When Ag1 Ca2 Rh2 (C2/m) is calculated with rev-vdW-DF2, the D(E) averaged from about 0.4 eV below to about 0.4 eV above E_F is 0.712 states/eV per atom. We ran LDA on Fe5 S4 (I4/m) and found that its D(E) averaged from about 0.4 eV below to about 0.4 eV above E_F is 1.127 states/eV per atom, its spin polarisation of the electronic states near the Fermi level is -32.72 % and its maximum spin magnetic moment on a single atom is 2.422 μB. When Ag3 Au1 Ca2 In2 (P-4m2) is calculated with PBEsol, the D(E) averaged from about 0.4 eV below to about 0.4 eV above E_F is 0.402 states/eV per atom, the ω_max(Γ) of the simulation cell is 206.2 1/cm and the enthalpy of mixing ΔH_mix from the Fm-3m end members CaAg2In and CaAu2In is -4.172 meV/atom. We ran vdW-DF3-opt1 on Ni3AgAu2In6 (R-3) (+3% biaxial strain in the (0001) plane) and found that its D(E) averaged from about 0.4 eV below to about 0.4 eV above E_F is 0.474 states/eV per atom. We ran r2SCAN on hcp cadmium and found that its D(E) averaged from about 0.4 eV below to about 0.4 eV above E_F is 0.216 states/eV per atom. When Hg4 O2 S1 Te1 (Cm) is calculated with HISS, the D(E) averaged from about 0.4 eV below to about 0.4 eV above E_F is 0.066 states/eV per atom. When Ge1 Pb1 Sc2 (Pm) is calculated with LDA, the D(E) averaged from about 0.4 eV below to about 0.4 eV above E_F is 0.573 states/eV per atom and the enthalpy of mixing ΔH_mix from the Cmcm end members ScPb and ScGe is 69.65 meV/atom. When VWGe4 (C2/m) is calculated with PBEsol, the D(E) averaged from about 0.4 eV below to about 0.4 eV above E_F is 0.363 states/eV per atom and the ω_max(Γ) of the simulation cell is 279.9 1/cm.